First-principles data

α-aluminum(III) oxide (space group R-3c), Ta atom occupying an Al lattice site, neutral defect with 2 unpaired electrons
functional: DFT-PBEsol
separation between the tantalum atom and each of its 2 nearest oxygen atoms: 2.01 Å
d(Ta–O) for the 3rd nearest O atom: 2.08 Å
Ta–O distance (4th nearest O atom): 2.09 Å
Ta–O distance (5th nearest O atom): 2.12 Å
Ta–O distance (6th nearest O atom): 2.14 Å